Within r²SCAN, AuAgBa4O6 (Cmcm) is found to have a ρ of 7.17 g/cm3, an energy relative to competing phases of -19 meV/atom and a cohesive energy per atom of 4.72 eV per atom. Within r²SCAN, LiTaO2 (P63/mmc) is found to have a ρ of 9.63 g/cm3, an energy relative to competing phases of -28 meV/atom and a cohesive energy per atom of 6.39 eV per atom. Within r²SCAN+rVV10, gold(III) phosphate (AuPO4) (C2/c) is found to have a ρ of 6.00 g/cm3, an energy relative to competing phases of -116 meV/atom and a cohesive energy per atom of 4.58 eV per atom. Ta3Se2 (I4/mmm) was studied in vdW-DF-cx, where its ρ equals 12.24 g/cm3, its energy relative to competing phases equals 30 meV/atom and its N(EF) equals 0.42 per eV per atom. CoTcTi2 (Fm-3m) was studied in r²SCAN, where its ρ equals 7.54 g/cm3, its energy relative to competing phases equals -38 meV/atom, its cohesive energy per atom equals 5.60 eV per atom and its N(EF) equals 0.32 per eV per atom. Ne63Tl (Fm-3m) was studied in r²SCAN, where its ρ equals 1.94 g/cm3, its energy relative to competing phases equals 42 meV/atom, its cohesive energy per atom equals 0.03 eV per atom and its N(EF) equals 0.24 per eV per atom. TlNi8B15O32 (P1) was studied in r²SCAN+U, where its ρ equals 4.98 g/cm3. ZnBeTe2 (P-4m2) was studied in r²SCAN, where its ρ equals 5.36 g/cm3, its energy relative to competing phases equals 19 meV/atom and its cohesive energy per atom equals 2.95 eV per atom. CuSc3 (Pnma) was studied in r²SCAN+rVV10, where its ρ equals 3.98 g/cm3, its energy relative to competing phases equals 20 meV/atom, its cohesive energy per atom equals 4.32 eV per atom and its N(EF) equals 0.37 per eV per atom. Ca3SbBO3 (P6_3/mmc) was studied in r²SCAN, where its ρ equals 3.44 g/cm3, its energy relative to competing phases equals -42 meV/atom and its cohesive energy per atom equals 5.53 eV per atom. Pd15ReLa16Sb32 (I-42m) was studied in r²SCAN+rVV10, where its ρ equals 8.01 g/cm3, its energy relative to competing phases equals 26 meV/atom, its cohesive energy per atom equals 4.58 eV per atom and its N(EF) equals 0.57 per eV per atom. Within r²SCAN+rVV10, rocksalt hafnium carbide is found to have a ρ of 12.74 g/cm3, an energy relative to competing phases of -85 meV/atom, a cohesive energy per atom of 8.32 eV per atom and a N(EF) of 0.12 per eV per atom. In experiments on it, the density is 12.3 g/cm³ (rocksalt, 298 K) and the cohesive energy is 8.225 eV per atom (NaCl type). Ge2S (Cmcm) was studied in r²SCAN+D4, where its ρ equals 4.24 g/cm3 and its energy relative to competing phases equals 76 meV/atom. Within r²SCAN, Ag8Al7IrO16 (P-3m1) is found to have a ρ of 6.90 g/cm3, an energy relative to competing phases of 31 meV/atom and a cohesive energy per atom of 5.11 eV per atom. Hf3Li4S8 (R-3m) was studied in r²SCAN+rVV10, where its ρ equals 4.59 g/cm3, its energy relative to competing phases equals 41 meV/atom and its cohesive energy per atom equals 5.13 eV per atom. spinel magnesium orthogermanate was studied in r²SCAN, where its ρ equals 4.39 g/cm3, its energy relative to competing phases equals -20 meV/atom and its cohesive energy per atom equals 5.22 eV per atom. Experimentally, Mg2GeO4 (Fd-3m) has a density of 4.389 g/cm³ (spinel, single crystal, 298 K). InNd5Te4 (I4/m) was studied in r²SCAN+rVV10, where its ρ equals 6.96 g/cm3, its energy relative to competing phases equals -3 meV/atom and its N(EF) equals 0.39 per eV per atom. Al3FeLu2 (R-3m) was studied in r²SCAN, where its ρ equals 7.37 g/cm3, its energy relative to competing phases equals 12 meV/atom, its cohesive energy per atom equals 4.45 eV per atom and its N(EF) equals 0.69 per eV per atom. Within r²SCAN, Sc3Zr2In3 (P63/mcm) is found to have a ρ of 5.78 g/cm3, an energy relative to competing phases of 67 meV/atom, a cohesive energy per atom of 4.22 eV per atom and a N(EF) of 1.15 per eV per atom. Within r²SCAN, TiGaSbO6 (P4_2nm) is found to have a ρ of 5.81 g/cm3, an energy relative to competing phases of 12 meV/atom and a cohesive energy per atom of 5.31 eV per atom. Within r²SCAN, zincblende tin carbide (F-43m) is found to have a ρ of 6.74 g/cm3 and a cohesive energy per atom of 4.66 eV per atom. Hf2ScN3 (P-3m1) was studied in r²SCAN, where its ρ equals 10.68 g/cm3, its energy relative to competing phases equals 11 meV/atom, its cohesive energy per atom equals 7.22 eV per atom and its N(EF) equals 0.24 per eV per atom. Within r²SCAN+rVV10, rock-salt ScN (Fm-3m) is found to have a ρ of 4.33 g/cm3, an energy relative to competing phases of -289 meV/atom and a cohesive energy per atom of 6.76 eV per atom. Experiment gives ScN (Fm-3m) a density of 4.21 g/cm³ (cubic, theoretical density) and a cohesive energy of 6.7 eV per atom (rock-salt). Pt7Sc (Fm-3m) was studied in r²SCAN, where its ρ equals 18.82 g/cm3, its energy relative to competing phases equals 26 meV/atom, its cohesive energy per atom equals 6.00 eV per atom and its N(EF) equals 1.06 per eV per atom.